{"formula": "gallium monosulfide", "sg": "P63mc", "xc": "PBE+D3(BJ)", "lattice constant a [Å]": 3.591, "lattice parameter c [Å]": 30.82, "mass per unit volume [g/cm^3]": 3.928, "mean nearest-neighbor separation [Å]": 2.341, "expt.": "GaS (hexagonal, P63/mmc): density 3.75 g/cm³"}
{"formula": "hcp nickel", "sg": "P63/mmc", "case": "FM state", "xc": "PBE", "lattice constant a [Å]": 2.485, "lattice parameter c [Å]": 4.081, "mass per unit volume [g/cm^3]": 8.930, "mean nearest-neighbor separation [Å]": 2.485, "expt.": "Ni (Fm-3m): density 8.9 g/cm³ (fibre); Ni (α, hcp, P63/mmc): a = 2.5, c = 4.09 Å"}